DFT results

| Compound | System | Functional | Remark | Result |
|---|---|---|---|---|
| amorphous ternary oxide containing indium and gallium in a mole ratio of 1 to 2 | In atom (bonded to 6 O; 3.96 Å from the defect) at interstitial H (charge -1; as H on metal; nearest metals Ga at 1.7 Å, In at 1.9 Å, Ga at 3.0 Å, Ga at 3.3 Å and In at 3.3 Å) | LAK on r²SCAN geometries | such values missed their lab check, which had only other elements; a learned potential made the glass; usually not the lowest form at this charge | ¹¹⁵In quadrupole coupling C_Q (eQV_zz/h) -182 MHz |
| amorphous ternary oxide containing indium and gallium in a mole ratio of 2 to 1 | In atom (bonded to 6 O; 2.84 Å from the defect) at interstitial H (charge +1; as a hydroxyl; nearest metals Ga at 2.6 Å, In at 2.7 Å, In at 2.8 Å, In at 2.8 Å and Ga at 3.1 Å) | r²SCAN | such values missed their lab check, which had only other elements; a learned potential made the glass | ¹¹⁵In quadrupole coupling C_Q (eQV_zz/h) 169 MHz; quadrupolar asymmetry 0.41 |
| amorphous In-Zn oxide (In:Zn = 5:1) | In atom (bonded to 6 O at 2.07 to 2.39 Å) (the higher in coupling of 2 such), defect-free, quenched sample 3 | r²SCAN with semicore states | such values missed their lab check, which had only other elements; a learned potential made the glass; the sign means little, as η is near 1 | ¹¹⁵In quadrupole coupling C_Q (eQV_zz/h) 101 MHz |
| amorphous phase of In-Ga-Zn-O with 10:1:1 cation stoichiometry | In atom (bonded to 6 O; 2.71 Å from the defect) at interstitial H (charge +1; as a hydroxyl; nearest metals In at 2.7 Å, In at 2.7 Å, In at 2.7 Å, In at 3.2 Å and In at 3.2 Å) | r²SCAN | such values missed their lab check, which had only other elements; a learned potential made the glass; the structure isn't a minimum in HSE06 | ¹¹⁵In quadrupole coupling C_Q (eQV_zz/h) -224 MHz; quadrupolar asymmetry 0.71 |
| amorphous ternary oxide containing indium and gallium in a mole ratio of 1 to 1 | In atom (neighbours O at 2.08, 2.08, 2.10, 2.14 and 2.28 Å; nearest metal In at 3.03 Å; 2.28 Å from the defect) at an O vacancy (charge +2; the missing O was bonded to 1 In and 2 Ga; nearest metals Ga at 2.1 Å, In at 2.3 Å, Ga at 2.4 Å, Ga at 3.0 Å and In at 3.5 Å) | HSE06 on r²SCAN geometries | such values missed their lab check, which had only other elements; a learned potential made the glass | ¹¹⁵In quadrupole coupling C_Q (eQV_zz/h) 310 MHz; quadrupolar asymmetry 0.35 |
| amorphous InGaZnO4 | In atom (bonded to 6 O; 3.58 Å from the defect) at an O vacancy with one H 2.1 Å away (charge -1; as H on metal; the missing O was bonded to 1 Ga and 2 Zn; the metals nearest to the vacant site are Zn at 1.4 Å, Ga at 1.6 Å, Zn at 2.8 Å, Zn at 3.4 Å and Zn at 3.6 Å) | HSE06 on r²SCAN geometries | such values missed their lab check, which had only other elements; a learned potential made the glass; metals trap two of the electrons, and in HSE06 such forms are almost never as stable as charge +1 | ¹¹⁵In quadrupole coupling C_Q (eQV_zz/h) 195 MHz |
| amorphous phase of In-Ga-Zn-O with 2:1:3 cation stoichiometry | In atom (bonded to 4 O and 1 H; to 5 O without the defect; 2.08 Å from the defect) at an O vacancy holding one H (charge +1; as H on metal; the missing O was bonded to 3 In; nearest metals In at 2.1 Å, In at 2.2 Å, In at 2.6 Å, Ga at 2.7 Å and Ga at 3.2 Å) | HSE06 on r²SCAN geometries | such values missed their lab check, which had only other elements; a learned potential made the glass | ¹¹⁵In quadrupole coupling C_Q (eQV_zz/h) 164 MHz |
| amorphous ternary oxide containing indium and zinc in a mole ratio of 2 to 1 | In atom (bonded to 6 O; 2.49 Å from the defect) at an O vacancy holding one H (charge -1; as H on metal; the missing O was bonded to 3 In and 1 Zn; nearest metals In at 1.9 Å, In at 2.1 Å, In at 2.6 Å, Zn at 2.7 Å and In at 2.9 Å) | r²SCAN | such values missed their lab check, which had only other elements; a learned potential made the glass; it may ionize in a larger cell; metals trap two of the electrons, and in HSE06 such forms are almost never as stable as charge +1 | ¹¹⁵In quadrupole coupling C_Q (eQV_zz/h) -200 MHz; quadrupolar asymmetry 0.22 |
| amorphous phase of In-Ga-Zn-O with 3:2:1 cation stoichiometry | In atom (bonded to 5 O; 2.99 Å from the defect) at interstitial H (charge +1; as a hydroxyl; nearest metals Ga at 2.2 Å, Ga at 2.4 Å, Zn at 2.5 Å, In at 3.0 Å and In at 3.0 Å) | HSE06 on r²SCAN geometries | such values missed their lab check, which had only other elements; a learned potential made the glass | ¹¹⁵In quadrupole coupling C_Q (eQV_zz/h) 272 MHz |
| amorphous In2O3 | In atom (bonded to 5 O at 2.10 to 2.20 Å), defect-free, quenched sample 7 | r²SCAN with semicore states | such values missed their lab check, which had only other elements; a learned potential made the glass | ¹¹⁵In quadrupole coupling C_Q (eQV_zz/h) 162 MHz |
| amorphous In-Ga-Zn oxide (In:Ga:Zn = 4:1:1) | In atom (bonded to 7 O at 2.07 to 2.55 Å), defect-free, quenched sample 7 | r²SCAN with semicore states | such values missed their lab check, which had only other elements; a learned potential made the glass | ¹¹⁵In quadrupole coupling C_Q (eQV_zz/h) -235 MHz |
| amorphous ternary oxide containing indium and gallium in a mole ratio of 3 to 1 | In atom (bonded to 6 O; 3.78 Å from the defect) at an O vacancy with one H 3.2 Å away (charge -1; as H on metal; the missing O was bonded to 4 In; the metals nearest to the vacant site are In at 1.8 Å, In at 1.8 Å, In at 2.4 Å, In at 3.8 Å and In at 3.8 Å) | LAK on r²SCAN geometries | such values missed their lab check, which had only other elements; a learned potential made the glass; metals trap two of the electrons, and in HSE06 such forms are almost never as stable as charge +1 | ¹¹⁵In quadrupole coupling C_Q (eQV_zz/h) 171 MHz |
| amorphous phase of In-Ga-Zn-O with 3:1:1 cation stoichiometry | In atom (bonded to 5 O at 2.06 to 2.26 Å), defect-free, quenched sample 5 | r²SCAN with semicore states | such values missed their lab check, which had only other elements; a learned potential made the glass; the sign means little, as η is near 1 | ¹¹⁵In quadrupole coupling C_Q (eQV_zz/h) 185 MHz |
| amorphous phase of In-Ga-Zn-O with 5:1:6 cation stoichiometry | In atom (bonded to 5 O; 3.46 Å from the defect) at an O vacancy (charge +2; the missing O was bonded to 2 In and 1 Ga; nearest metals Ga at 1.8 Å, In at 2.4 Å, In at 2.6 Å, Zn at 3.2 Å and In at 3.5 Å) | HSE06 on r²SCAN geometries | such values missed their lab check, which had only other elements; a learned potential made the glass | ¹¹⁵In quadrupole coupling C_Q (eQV_zz/h) 246 MHz |